- TlTiO(PO4) (No. 52): DFT-r2SCAN mean Bader basin volume (Tl) 28.8 Å³, mean Bader basin volume (Ti) 6.9 Å³, mean Bader basin volume (P) 2.8 Å³, mean Bader basin volume (O) 14.5 Å³
- Ag(NO3)2 (P21/c): r2SCAN+rVV10 mean Bader charge (Ag) 1.10 e, mean Bader charge (N) 0.90 e, mean Bader charge (O) -0.48 e